Computed values

Crystal; System; Method; Remark; ε(0/-1) − E_VBM (orthorhombic Hf₀.₅Zr₀.₅O₂) [eV]; ε(-1/-2) − E_VBM (orthorhombic Hf₀.₅Zr₀.₅O₂) [eV]
O_i near the o-Hf₀.₅Zr₀.₅O₂(100)/a-Al₂O₃ interface; 2.4 Å deep in the amorphous Al₂O₃ measured from interface #1, number of Al bonds 4 for charge 0 e and 3 for charge -2 e; HISS; "one site in one model; a metastable level in HSE06; not converged with the cell's size; the same calculation in HSE06 missed its lab check"; 3.43; 2.60